Simulation summary

a slab model of the orthorhombic Pca21 HfO2 (111) surface (free-standing, 5 cation layers) (polar axis: c, surface substitution: O by NH, 4 per face, cell area: 45 Å²) was studied in one-shot HSE06 on r2SCAN+rVV10 orbitals and geometries (remark: not checked against measurements; sensitive to the arrangement of H; the k-mesh can miss a band edge), where its electron affinity χ of the negatively poled surface, referenced to the bulk conduction band minimum equals 0.73 eV.

Within HSE06 on r2SCAN+rVV10 geometries, a freestanding (112)-oriented tetragonal Hf0.5Zr0.5O2 (P42/nmc) thin film with a thickness of 7 cation layers (indices defined for lattice constants 3.6, 3.6, 5.2 Å, hafnium and zirconium occupying alternate planes, nothing adsorbed) (remark: not checked against measurements; it may have no barrier to the lower form; only metastable; the k-mesh can miss a band edge) is found to have an electron affinity Eea of the termination with the higher vacuum energy, using the bulk conduction band edge of 2.00 eV and a bulk-referenced electron affinity (lower-vacuum-level side) of 1.86 eV.

Within HSE06 on r2SCAN+rVV10 geometries, a free-standing (001) film of 6 cation layers cut from polar orthorhombic (Pca21) ZrO2 (polar axis c, with 1 H2O taken up on each face per 27 Å² cell, faces named by its polarization as cut) (remark: not checked against measurements; the film left that phase as it relaxed, and what it became depends on the search; sensitive to the arrangement of H; the k-mesh can miss a band edge) is found to have an electron affinity (EA) on the face with positive polarisation charge of 1.97 eV.

a freestanding (100)-oriented film of rocksalt MgO (Fm-3m, 8 cation layers thick) (4 adsorbed HF per face in a 2×2 cell (35 Å²)) was studied in r2SCAN+rVV10 (remark: not checked against measurements; sensitive to the arrangement of H; the k-mesh can miss a band edge), where its electron affinity (EA) based on the bulk conduction band edge, averaged over the top and bottom surfaces equals -0.27 eV.

Within one-shot HSE06 on r2SCAN+rVV10 orbitals and geometries, a (100)-cut slab of alpha-PbO2-type SnO2 (Pbcn) with 2 cationic layers and vacuum on both sides (indexing cell: 4.7 × 5.7 × 5.2 Å, adsorbates: none) (remark: not checked against measurements; the k-mesh can miss a band edge) is found to have an electron affinity (EA) based on the bulk conduction band edge, averaged over the top and bottom surfaces of 6.45 eV.

an isolated slab of 6 cation layers cleaved from bulk rutile GeO2 (P42/mnm) along the (101) plane (p(2×1), both faces with 1 O replaced by 2 F apiece, per 46 Å² cell) was studied in r2SCAN+rVV10 (remark: not checked against measurements; the k-mesh can miss a band edge), where its electron affinity (EA) based on the bulk conduction band edge, averaged over the top and bottom surfaces equals 6.81 eV.

Within r2SCAN+rVV10, a freestanding (11-20)-oriented film of wurtzite GaN (P63mc, 10 cation layers thick) (3 H2O adsorbed on each surface per 29 Å² cell) (remark: not checked against measurements; sensitive to the arrangement of H; the k-mesh can miss a band edge) is found to have an electron affinity (EA) based on the bulk conduction band edge, averaged over the top and bottom surfaces of 3.41 eV.

Within r2SCAN+rVV10, a freestanding (110)-oriented film of rocksalt ZnO (Fm-3m, 10 cation layers thick) (5 adsorbed H2O per face in a 2×2 cell (51 Å²)) (remark: not checked against measurements; some molecules are loosely bound and turn easily; sensitive to the arrangement of H; the k-mesh can miss a band edge) is found to have an electron affinity (EA) based on the bulk conduction band edge, averaged over the top and bottom surfaces of 3.74 eV.

a freestanding (100)-oriented film of rocksalt AlN (Fm-3m, 8 cation layers thick) (2 adsorbed H2O per face in a 2×2 cell (32 Å²)) was studied in one-shot HSE06 on r2SCAN+rVV10 orbitals and geometries (remark: not checked against measurements; it may have no barrier to the lower form; sensitive to the arrangement of H; only metastable; the k-mesh can miss a band edge), where its electron affinity (EA) based on the bulk conduction band edge, averaged over the top and bottom surfaces equals -4.12 eV.

Within one-shot HSE06 on r2SCAN+rVV10 orbitals and geometries, free-standing Al2O3(001) (θ parent phase, C2/m, thickness of 4 cation layers) (indexing cell: 11.8 × 2.9 × 5.6 Å, adsorbates: none) (remark: not checked against measurements; it may have no barrier to the lower form; only metastable; the k-mesh can miss a band edge) is found to have an electron affinity Eea of the termination with the higher vacuum energy, using the bulk conduction band edge of 4.17 eV and a bulk-referenced electron affinity (lower-vacuum-level side) of 1.79 eV.

Within one-shot HSE06 on r2SCAN+rVV10 orbitals and geometries, an isolated slab of 6 cation layers cleaved from bulk rutile TiO2 (P42/mnm) along the (110) plane (2×1 cell, bare, doped with 2 N for O and 1 O vacancy per 38 Å² cell, dopants in the middle layers) (remark: not checked against measurements; one-shot gaps come out too wide in this compound; the k-mesh can miss a band edge) is found to have a depth of the conduction band minimum below the higher of the two surface vacuum levels of 4.60 eV, an electron affinity (EA) on the lower-vacuum-level side of 4.40 eV and a calculated bandgap (counting any surface states) of 3.65 eV.